DFT (LDA) predicts that KSeO2Br [P21/m] (remark: doubtful) has a harmonic mean of the directional hole effective masses of 0.578 m0. DFT-PBEsol gives FrCs5H2F4 [C2/m] a harmonic mean of the directional hole effective masses of 7.883 m0, a VRH shear modulus G of 9.40 GPa, a polycrystalline Young's modulus (Hill) of 24.15 GPa, a highest Gamma-point phonon wavenumber of the calculated cell of 673.9 1/cm, a ΔH_mix relative to Fr3HF2 (P-3m1) and Cs3HF2 (P-3m1) of 1.848 meV per atom and an isotropic Poisson ratio (VRH) of 0.284. DFT-PBEsol gives ScGaAl2N4 [P3m1] a harmonic mean of the directional hole effective masses of 0.838 m0, a VRH shear modulus G of 79.09 GPa, a polycrystalline Young's modulus (Hill) of 206.8 GPa, a c11 of 309.4 GPa and a c12 of 119.9 GPa. r2SCAN+rVV10 gives CuIrS2 [P21/m] (remark: doubtful) a harmonic mean of the directional hole effective masses of 0.746 m0. DFT-PBEsol gives MgLa2HfO6 [R3] a harmonic mean of the directional hole effective masses of 1.101 m0, a VRH shear modulus G of 58.21 GPa, a polycrystalline Young's modulus (Hill) of 149.1 GPa, a c11 of 243.5 GPa and a c12 of 143.9 GPa. AM05 predicts that LaSeF (lanthanum fluoride selenide) [R-3m] has a harmonic mean of the directional hole effective masses of 0.702 m0. MGGAC gives NaLiS [F-43m] (remark: doubtful) a harmonic mean of the directional hole effective masses of 1.061 m0. mTASK predicts that NaAcPb2Se2S2 [Imm2] has a harmonic mean of the directional hole effective masses of 0.189 m0. SCAN gives TiSiO4 (titanium orthosilicate) [Pmc21] a harmonic mean of the directional hole effective masses of 3.627 m0. optPBE-vdW predicts that Sc2In2Ga3N7 [R3m] has a harmonic mean of the directional hole effective masses of 0.596 m0. r2SCAN+D3(BJ)-ATM predicts that BiNbO4 (bismuth niobate) [C2/c] has a harmonic mean of the directional hole effective masses of 0.753 m0. DFT-PBEsol gives Ge5C3 [I-42m] (remark: doubtful: the gap is so narrow that the bands may be inverted) a harmonic mean of the directional hole effective masses of 0.220 m0. DFT (LDA) predicts that Mg2CdZnS4 [P-42m] has a harmonic mean of the directional hole effective masses of 0.485 m0, a VRH shear modulus G of 21.75 GPa, a polycrystalline Young's modulus (Hill) of 59.00 GPa, a highest Gamma-point phonon wavenumber of the calculated cell of 358.4 1/cm, a ΔH_mix relative to Mg3ZnS4 (P-43m) and Cd3ZnS4 (P-43m) of -1.161 meV per atom and an isotropic Poisson ratio (VRH) of 0.356. DFT-PBEsol predicts that MgZnSi2Sb3P [P1] has a harmonic mean of the directional hole effective masses of 0.159 m0, a VRH shear modulus G of 27.25 GPa, a polycrystalline Young's modulus (Hill) of 70.49 GPa, a highest Gamma-point phonon wavenumber of the calculated cell of 429.4 1/cm, a ΔH_mix relative to MgZnSi2P4 (I-4) and MgZnSi2Sb4 (I-4) of 20.37 meV per atom and an isotropic Poisson ratio (VRH) of 0.293. r2SCAN+D3(BJ) gives FeAs2O [Pmc21] a harmonic mean of the directional hole effective masses of 4.104 m0 and a highest spin magnetic moment among all atomic sites of 3.181 μB. mBJ gives ZnSiN2 (zinc silicon nitride) [R-3m] a harmonic mean of the directional hole effective masses of 0.735 m0. vdW-DF-C09 gives CaPb2Br2Cl4 [Cm] (remark: doubtful) a harmonic mean of the directional hole effective masses of 1.488 m0. r2SCAN+D3(BJ)-ATM predicts that MgSb4O8 [P-1] has a harmonic mean of the directional hole effective masses of 1.599 m0. DFT (LDA) predicts that InGaAl2Sb4 [Cm] (remark: doubtful: the gap is so narrow that the bands may be inverted) has a harmonic mean of the directional hole effective masses of 0.066 m0. DFT-PBEsol predicts that Al4P2AsSb [Pmm2] has a harmonic mean of the directional hole effective masses of 0.360 m0, a VRH shear modulus G of 38.86 GPa, a polycrystalline Young's modulus (Hill) of 98.99 GPa, a highest Gamma-point phonon wavenumber of the calculated cell of 399.0 1/cm, an isotropic Poisson ratio (VRH) of 0.274 and a Vickers hardness (empirical model) of 5.868 GPa. DFT-r2SCAN predicts that NaRbK2OI2 [I4mm] (remark: doubtful) has a harmonic mean of the directional hole effective masses of 1.760 m0. TASK predicts that Fr3AtI2Br3Cl3 [Cm] (remark: doubtful) has a harmonic mean of the directional hole effective masses of 1.748 m0. HSE06+D3(BJ) predicts that BiIn2LaTe6 [Cm] (remark: doubtful) has a harmonic mean of the directional hole effective masses of 0.293 m0. EV93 predicts that Ca2Zr2PbGeO10 [P1] (remark: doubtful) has a harmonic mean of the directional hole effective masses of 3.286 m0.